Computed values

DFT-HSE06 run on monoclinic Ta2Li in P21/m finished: lowest optical phonon at the zone centre (negative if imaginary) = 56.40 cm⁻¹